r2SCAN+rVV10 run on Ac2O3 (actinium(III) oxide) in P-3m1 finished: density = 9.19 g/cm³, energy above competing phases = -474 meV/atom, cohesive energy = 6.88 eV/atom; vs measured: density 9.19 g/cm³ (hexagonal La2O3 type, X-ray diffraction)
DFT (r2SCAN) run on tin tantalum oxide Sn2Ta2O7 in P2_1/c finished: density = 6.50 g/cm³, energy above competing phases = 74 meV/atom, cohesive energy = 6.27 eV/atom; vs measured: Sn2Ta2O7 (sukulaite, Fd-3m): density 8.33 g/cm³ (synthetic)